Simulation summary

Compound & Space group & Case & Theory & Remark & M_tot per cell [μ_B] & Maximum site-projected spin moment [μ_B] \\
\hline
SnSi2CGe2 & P3m1 & Bi_Ge center (3-fold site), at a (0001) biaxial strain of -2% (ordered structure's axes), site fraction 1/8 & DFT-PBEsol & doubtful & 0.268 & 0.007 \\
GaAl2AsSb2 & P3m1 & Se substituting for Sb (next to 1 Al and 3 Ga), 1 in 8 & DFT (LDA) & doubtful & 0.000 & 0.000 \\